Computed values

Within r²SCAN+rVV10, tetrakis(dimethylamido)hafnium adsorbed on a full inhibitor layer of butanoic acid (bound by nPrCOOH → C4H7O2* + ½ H2; 6.1 per nm²) on Cu(111) (clean surface) (1.48 nm² supercell) is found to have a shortest Hf–H distance between the molecule and an inhibitor (Hf in the molecule, H in the inhibitor) of 3.14 angstrom, a height of the precursor's Hf relative to the undisturbed layer's topmost non-H atom of 3.7 angstrom and a net Bader charge of the adsorbed molecule of 0.01 e.